Formula & Space group & Theory & Result \\
\hline
BiAm3Sn4O14 & R-3m & r²SCAN & μ_Am 5.39 μB \\
hexagonal C$_{9}$H$_{9}$BN$_{6}$O$_{3}$ & P6$_{3}$/m & r²SCAN with spin–orbit coupling & spin-splitting energy ΔE (VB) 0.00 meV; k-linear spin-splitting coefficient of the valence band 0.00 eV Å; SOC-induced conduction-band spin splitting 0.00 meV; spin-splitting strength α in the conduction band 0.00 eV Å \\